Si0.5Ge0.5(100), with OH on each dimer's Si and H on its Ge, on alternate sides of the row, surface Ge atom (bonded to 2 Si and Ge, and to O of the adsorbate; 3.0 Å below the adsorbate-free surface's top heavy atom) beside reacted MoO2Cl2 (split into Cl2MoO (on Ge and H) and O (on Ge and Si)), coverage 0.82 per nm² | r2SCAN ΔSCF on r2SCAN+rVV10 geometries (remark: its lab check passed, but had no case like this; one random arrangement of the alloy; a 3p hole stands in for the 3d one; other products may be lower) | core-level Ge 3d5/2 binding energy (from the vacuum level of the adsorbate-free surface, calibrated to one measured line): 34.07 eV | core-level Ge 3d5/2 binding-energy shift (relative to the substrate's own line): 0.76 eV | initial-state part of the Ge 3d5/2 shift (relative to the substrate's own line): 0.63 eV | final-state (screening) part of the Ge 3d5/2 shift (relative to the substrate's own line): 0.13 eV
p(2×2) asymmetric-dimer reconstruction of clean Ge(100), surface Ge atom (bonded to 3 Ge, and to C of the adsorbate; 0.6 Å below the adsorbate-free surface's top heavy atom) beside reacted Mo(CO)6 (split into C5MoO5 (on Ge) and CO (on Ge)), coverage = 0.78/nm2 | HSE06 ΔSCF on r2SCAN+rVV10 geometries (remark: its lab check passed, but had no case like this; a 3p hole stands in for the 3d one; other products may be lower) | core-level Ge 3d5/2 binding energy (from the vacuum level of the adsorbate-free surface, calibrated to one measured line): 34.47 eV | core-level Ge 3d5/2 binding-energy shift (relative to the substrate's own line): 0.65 eV